Computed values

Compound & Symmetry & Theory & Remark & Ratio of bulk to shear moduli (K/G) & Longitudinal wave velocity [km s⁻¹] & Transverse elastic wave velocity v$_t$ [km s⁻¹] & Debye sound velocity v$_D$ [km s⁻¹] & Debye temperature θ$_D$ [K] & Minimum lattice thermal conductivity [W/(m K)] \\
\hline
CrWO$_3$ & P2$_1$/c & r2SCAN+U & - & 2.45 & 5.69 & 2.92 & 3.27 & 435 & 1.3 \\
Sr$_2$RhAuIn$_4$ & Amm2 & r2SCAN & metallic, and in good metals electrons carry most of the heat & 2.03 & 3.36 & 1.83 & 2.04 & 208 & 0.46 \\
Ti$_4$VB$_6$ & Cmmm & r2SCAN & metallic, and in good metals electrons carry most of the heat & 1.10 & 10.4 & 6.65 & 7.31 & 1018 & 2.9 \\
Rb$_4$MnBr$_6$ & R$\bar{3}$c & r2SCAN+U+rVV10 & - & 1.72 & 2.84 & 1.62 & 1.80 & 164 & 0.32 \\